Ru(C10H12N2O8)(H2O)⁻ (aq), octahedral, doublet, ligand bound by 2 amine N and 3 carboxyl O; ligand, in any protonation state: ethylenediaminetetraacetate by B3LYP-D4/C-PCM with no outer waters => length of the shortest bond between Ru and a carboxyl O of the ligand 1.998 Å, largest distance from Ru to a coordinated carboxyl O atom 2.049 Å, shortest bond length from Ru to the ligand's amine N 2.064 Å, longest bond length from Ru to the ligand's amine N 2.156 Å, d(Ru–OH2) 2.139 Å